{"compound": "gas-phase dissociation SiMeF⁻ → SiMe⁻ + F", "method": "ωB97M-V//ωB97X-D3(BJ)", "remark": "not checked against measurements", "dissociation energy (T = 0 K) [eV]": 5.95}